crystal; symmetry; case; functional; remark; result
Si(110) surface with each topmost Si atom bonded to one H atom; -; etch step H2O2(g) → H2O (near the surface, with no covalent bond to it) + O (on the site's own Si and its neighbour Si), with the surface's Si-Si (the named bond) parted (the first reaction of H2O2 near the Si-Si chain bond of (*Si)(*SiH)2Si(OH)), 1.25 nm² surface cell; rev-vdW-DF2//r2SCAN+rVV10; not checked against measurements; "reactant adsorption energy (negative if bound) -0.37 eV; reaction energy from separated reactants to product -4.77 eV"
(101)-oriented alpha-cristobalite SiO2 with a silanol number of 4.9 OH/nm2 (all single silanols); -; "reaction O-AlEt2* + H2O2 → O-AlEt(OOH)* + C2H6 (co-reactant's ligand exchange; following O-H* + AlEt3 → O-AlEt2* + C2H6; the grafted Al is bonded to one O and one OH of the surface), 1.63 nm² supercell"; transition-state theory on r2SCAN+rVV10; this method missed its lab check on barriers; base-10 logarithm of the forward reaction rate constant (s⁻¹) from the adsorbed complex at 400 °C 8.6
monoclinic ZrO2; P21/c; Fe on Zr's site, net spin 5 μB at charge +1 and 4 μB at charge 0; HISS; "the spin is unsure; a lower electronic state was found; such values missed their lab check"; classical (Franck-Condon) emission energy for radiative electron capture at charge +1 3.35 eV
Ag; Fm-3m; N–vacancy complex, equilibrium vacancies, 1 bar NH3 + 1 bar H2, compound formation excluded; r²SCAN; "not checked against measurements; a site further from the vacancy may bind it more"; "log₁₀ solubility of N (N/host atomic ratio) at 100 °C -58.8; log₁₀ solubility of N (N/host atomic ratio) at 400 °C -31.4; log₁₀ solubility of N (N/host atomic ratio) at 800 °C -18.5"
otherwise unpassivated Ge(001)-(2×1); -; "reaction GeCl3* → GeCl2* + Cl* (decomposition of an adsorbed fragment; the group's Cl moves to a surface Ge atom that is two bonds from its site, and its Ge atom bonds to a surface Ge atom that is bonded to its site) at neighbouring atoms of two dimers in one row (Ge-GeCl3 and Ge-Cl), 2.56 nm² surface cell"; r2SCAN+rVV10; "this method missed its lab check on barriers; other bonds change too; the forward barrier counts from a state in which a bond has already changed; the surface rearranged as it relaxed"; "activation barrier from the start of the path 1.35 eV; backward reaction barrier 0.42 eV"
tantalum (110) surface, bare before adsorption, with 9.8 × 10¹⁴ Cl atoms/cm² adsorbed; -; 0.92 nm² surface cell; r2SCAN+rVV10; -; number of cleaved back bonds in the supercell 0
the gas-phase ligand exchange SnCl4 + Ga(CH3)3 → Sn(CH3)Cl3 + Ga(CH3)2Cl; -; -; transition-state theory with Eckart tunneling on r2SCAN-D4//ωB97X-D3(BJ); not checked against measurements; "log10 k at 100 °C (high-pressure limit, k in cm³ molecule⁻¹ s⁻¹) -16.9; log10 k at 200 °C (high-pressure limit, k in cm³ molecule⁻¹ s⁻¹) -16.5; log10 k at 300 °C (high-pressure limit, k in cm³ molecule⁻¹ s⁻¹) -16.1; log10 k at 400 °C (high-pressure limit, k in cm³ molecule⁻¹ s⁻¹) -15.9"
AlH(CH3) adsorbed on Al/Co-terminated CoAl(110) precovered with 3.3 CH2CHCH2 per nm²; -; 0.91 nm² cell; optB88-vdW//rev-vdW-DF2; the same calculation in rev-vdW-DF2 missed its lab check on clean surfaces; "E_f relative to Al(s) and CH4(g) -1.55 eV; adsorption energy penalty vs. the clean surface (positive = weaker binding) 0.03 eV"
bare α-Al2O3(0001); -; etch step COF2(g) → COF (on 1 Al and 1 O) + F (on 1 Al), with the surface's Al-Al, Al-O and Al-O parted (COF2 breaking its C-F bond), 1.37 nm² cell; transition-state theory on rev-vdW-DF2//r2SCAN+rVV10; "not checked against measurements; a higher saddle may lie on the way; a lower path may exist"; "log10 of the reaction rate per free site in s⁻¹ from the gas phase at 1 Torr and 250 °C 4.6; log10 of the reaction rate per free site in s⁻¹ from the gas phase at 1 Torr and 600 °C 3.3; log10 k (k in s⁻¹, reaction from the adsorbed state, 25 °C) 6.7; log10 k (k in s⁻¹, reaction from the adsorbed state, 250 °C) 9.1; log10 k (k in s⁻¹, reaction from the adsorbed state, 600 °C) 10.4"
hydroxylated anatase TiO2(001), with 4.7 terminal OH per nm²; -; "C atom (in C11H19O2Ti; bonded to 3 C and Ti; one of 5 alike) of the adsorbed product of the step O-Ti(C5Me5)(OMe)2* + H2O → O-Ti(C5Me5)(OH)(OMe)* + MeOH (earlier: Ti(C5Me5)(OMe)3 binds at O-H and loses OMe as MeOH), coverage 0.78 per nm²"; r2SCAN on r2SCAN+rVV10 geometries; "the real surface's full reconstruction is left out; the product may have lower forms"; "C Bader charge (ground state) -0.11 e; Bader charge on core-ionised C, counting the hole's positive charge -1.26 e; number of electrons gained by the adsorbate on core-hole formation from Bader analysis, which overestimates the charge transfer 0.19; range of initial-state C 1s core-level shifts among like atoms (max − min) 0.15 eV"
amorphous In-Zn mixed oxide with a molar In-to-Zn ratio of 5:1; -; "O atom (bonded to 3 In and 1 Zn; 3.11 Å from the defect) at an O vacancy holding one H (charge -1; as H on metal; the missing O was bonded to 3 In; nearest metals In at 1.7 Å, In at 1.9 Å, In at 2.3 Å, Zn at 3.0 Å and In at 3.8 Å)"; HSE06 on r2SCAN geometries; "such values missed their lab check; a learned potential made the glass; it may ionize in a larger cell; metals trap two of the electrons, and in HSE06 such forms are almost never as stable as charge +1"; C_Q (e²qQ/h) of ¹⁷O -1.04 MHz
thermal ALD of MoSi2 on Si-terminated hexagonal MoSi2(10-11) from Mo((CH3)3CN)2(N(CH3)2)2, then SiH2I2; -; doses: 10 Pa for 2 s then 100 Pa for 10 s, with 5 s purges; a mean-field microkinetic model on optB88-vdW//rev-vdW-DF2 (worse than guessing on published processes); "this model missed its lab check; growth from the precursor alone may be false; the model has no sink for the precursor's carbon, so any that stays limits growth; saturation is unsure, as dense layers rebuild the surface; no growth of MoSi2, with solid Si3N4 favoured; that may be false, as this functional puts deposition too far uphill"; "net Mo gain per ALD cycle at a substrate temperature of 100 °C 0.00 atoms/nm²; net Si gain per ALD cycle at a substrate temperature of 100 °C 0.00 atoms/nm²; net Mo gain per ALD cycle at a substrate temperature of 400 °C 0.00 atoms/nm²; net Si gain per ALD cycle at a substrate temperature of 400 °C 0.00 atoms/nm²"
w-AlN; -; Zr_Al–Zr_Al center, charge -2, atom: Zr with 5 N at 2.10 to 2.64 Å, part of the defect; PBEsol ΔSCF on r2SCAN geometries; "such values missed their lab check, which had only other elements; less sure, as charge may have moved towards the hole"; Zr 3d core-level shift with respect to Zr_Al in the +1 charge state -4.44 eV
RhCl(CO)2 adsorbed on the Si-terminated (011) surface of MnP-type RhSi (axes b < a < c) with 12.6 H per nm² adsorbed beforehand; -; surface cell area 1.58 nm²; r2SCAN+rVV10//rev-vdW-DF2; "the same calculation in rev-vdW-DF2 missed its lab check on clean surfaces; the layer rearranges into a higher form than its reference, and a lower one may exist; it may split as it lands"; "binding energy to the surface (negative if bound) -2.58 eV; adsorption energy penalty vs. the clean surface (positive = weaker binding) 1.25 eV"
gas-phase reaction Ti(CH3O)3Cl + CH3OH → Ti(CH3O)4 + HCl; -; -; PBE0-D3(BJ)//ωB97X-D3(BJ); the same calculation in ωB97M-V missed its lab check on transition metals' reaction enthalpies; heat of reaction ΔH at 298 K 35.5 kJ mol⁻¹
Be/Hf co-substituted GaN in the layered hexagonal phase, kept flat, with cation-site fractions of 4.17% and 4.17%, respectively; -; fully relaxed, single Ga44Be2Hf2N48 SQS; r2SCAN+rVV10; -; "mean Bader charge on Ga atoms 1.70 e; mean Bader charge on Be atoms 1.74 e; mean Bader charge on Hf atoms 2.37 e; mean Bader charge on N atoms -1.73 e"
abstraction reaction Si(OCH3)4 + NH2 → Si(OCH2)(OCH3)3 + NH3 in the gas phase; -; -; transition-state theory with Eckart tunneling on PBE0-D3(BJ)//ωB97X-D3(BJ); -; "log10 k at 100 °C (high-pressure limit, k in cm³ molecule⁻¹ s⁻¹) -14.2; log10 k at 200 °C (high-pressure limit, k in cm³ molecule⁻¹ s⁻¹) -14.0; log10 k at 300 °C (high-pressure limit, k in cm³ molecule⁻¹ s⁻¹) -13.8; log10 k at 400 °C (high-pressure limit, k in cm³ molecule⁻¹ s⁻¹) -13.6"
the gas-phase reaction LaCp2(iPr) → LaCp2 + iPr; -; -; a collision-limit estimate on ωB97M-V//PBE0-D3(BJ); not checked against measurements; "log₁₀ of the upper-bound high-pressure-limit rate coefficient in s⁻¹ at 200 °C -6.3; log₁₀ of the upper-bound high-pressure-limit rate coefficient in s⁻¹ at 300 °C -1.5; log₁₀ of the upper-bound high-pressure-limit rate coefficient in s⁻¹ at 400 °C 1.8"
ligand exchange between [MoO2(C6H4O2)(OH)(H2O)]⁻ and C6H6O2 yielding [MoO2(C6H4O2)(C6H5O2)(H2O)]⁻ and H2O in aqueous solution; -; ligand, in any protonation state: catecholate; r2SCAN-D4/SMD//B3LYP-D4 with no outer waters; not checked against measurements, and ωB97M-V/SMD's mean absolute error on binding constants is 9.3 log units; log K value for the reaction at 25 °C 0.7
amorphous In-Ga-Zn oxide (In:Ga:Zn = 2:3:1); -; "Ga atom (with a share of the trapped electrons; neighbours O at 1.88, 1.90 and 2.01 Å; nearest metal Ga at 2.64 Å; 1.57 Å from the defect) at an O vacancy (charge 0; the missing O was bonded to 1 In and 2 Ga; nearest metals Ga at 1.6 Å, Ga at 1.6 Å, In at 2.3 Å, Ga at 3.5 Å and Ga at 3.8 Å)"; LAK ΔSCF on r2SCAN geometries; "not checked against measurements; a learned potential made the glass"; gallium 2p core-level binding energy minus its mean value in the film without defects 0.12 eV
reaction of the SiGe model cluster GeH2(OH)-SiH3 with HF2⁻ and NH4⁺ in water that breaks the Ge–Si bond; -; 3 extra explicit H2O, [preassociated etchant] = 1 M, associative alternative to the lowest-energy path found; ωB97M-V/C-PCM//B3LYP-D4; "this method missed its lab check; rough, as a constrained structure stands in for a saddle; ωB97M-V's barriers for Ge and SiGe are far above those from measured etch rates"; effective activation Gibbs energy at 25 °C (maximum rise above the lowest preceding minimum, reactants included) 156.2 kJ mol⁻¹
monoclinic HfO2; -; La_Hf–C_O center, charge +2, spin 1/2, on the O site with 3 Hf at a mean 2.08 Å, about C1 symmetry, nucleus: C with 2 O at 1.40 to 1.42 Å and 2 Hf at 2.37 to 2.47 Å, part of the defect and with the most spin; HSE06; -; "¹³C hyperfine tensor eigenvalue with the smallest absolute value 35.2 MHz; ¹³C hyperfine principal value A2 (intermediate in magnitude) 37.2 MHz; largest-magnitude principal component of the carbon-13 HFC tensor 239 MHz; core contribution to A_iso(¹³C) -76.3 MHz"
CoSi; P213; I trapped at a vacancy of Si, I next to 7 Co and 6 Si; r²SCAN; -; "I vibrational energy ħω (lowest of three modes, frozen host lattice) 25 meV; second-lowest of the three local vibrational mode energies of I (host atoms fixed) 25 meV; highest of the three localised-mode energies of iodine (frozen host) 28 meV"
InP; F-43m; H interstitial at the In-core Lomer dislocation, Burgers vector 1/2⟨110⟩, line along ⟨110⟩, glide plane (001), core structure: 5/7 ring, one defect per 16.7 Å of line; r²SCAN; the crystal between the cell's cores is strongly sheared; "shortest interatomic distance to H at the core in charge state +1 1.88 angstrom; net atomic charge of H at the dislocation core from Löwdin population analysis, charge state +1 -0.14 e; distance of the lowest-energy site from the dislocation core centre, charge state +1 1.4 angstrom; Voronoi excess volume, before segregation, of its most favourable core site at charge +1 0.4 %"